Q: What does r2SCAN+rVV10 give for ThOsH6 (space group No. 166) (+1% (10-10) biaxial strain)?
A: The energy relative to the unstrained structure is 1.157 meV/atom and the mean biaxial stress (tension positive) is 2.130 GPa.

Q: What does MACE-MPA-0 (machine-learned potential) give for L12 MnNi3 (space group No. 221) (+1.6% (001) biaxial strain)?
A: The energy relative to the unstrained structure is 4.884 meV/atom and the mean biaxial stress (tension positive) is 4.106 GPa.